tetragonal Ir<sub>3</sub>Pt<sub>4</sub>Cu intermetallic [P4/mmm, #123]
functional: DFT-PBEsol
wavenumber of the lowest-lying optical phonon at the Brillouin zone centre (negative if imaginary): 50.49 1/cm

rhombohedral Al<sub>7</sub>PAs<sub>4</sub>Sb<sub>2</sub> [R3m, #160]
functional: DFT-PBEsol
wavenumber of the lowest-lying optical phonon at the Brillouin zone centre (negative if imaginary): 34.35 1/cm